First-principles data

## Pca2_1 HfO2 (100) slab in vacuum (6 cation layers), 2 In_Hf (2nd cation layer) + 1 V_O per 1×2 cell, cell area 51 Å², clean slab, polar axis ∥ [001]
r²SCAN+rVV10 results
remark: this method missed its lab check; the doped film is only metastable with the dopants in the middle; includes a rearrangement of a face with the dopants in the middle
In segregation energy relative to the film centre, negative when favourable: -0.167 eV per In